Computed values

Q: What does MACE-MPA-0 (machine-learned potential) give for InGaAsSb in R3m?
A: The ΔH_f is -0.14 eV/atom.

Q: What does PBE give for tetragonal LuBiV2O8 in I-4?
A: The ΔH_f is -2.49 eV/atom.

Task: estimate the PET-OMat-S (machine-learned potential) result for C49 TiSi2 in Cmcm.
Answer: ΔH_f -0.56 eV/atom
Experimentally, TiSi2 (Fddd) has a formation enthalpy of -42.9 kcal/mol (298 K).

Q: What does RPBE give for monoclinic Hf2ZrTi2N5 in C2/m (remark: doubtful: it includes the strain energy of another functional's geometry)?
A: The ΔH_f is -1.53 eV/atom.

Q: What does SevenNet-0 (machine-learned potential) give for a sheet of Cr2SeTe in P4mm (1 layer) (remark: doubtful: it includes the strain energy of another functional's geometry)?
A: The ΔH_f is -0.22 eV/atom.

Task: estimate the SevenNet-l3i5 (machine-learned potential) result for monoclinic Ga5N2PAs2 in Cm.
Answer: ΔH_f -0.17 eV/atom

Task: estimate the MACE-MPA-0 (machine-learned potential) result for monoclinic Mg2ZnO3 in P2_1/m.
Answer: ΔH_f -2.37 eV/atom

Task: estimate the PBEsol result for ScVGe4 in F222.
Answer: ΔH_f -0.38 eV/atom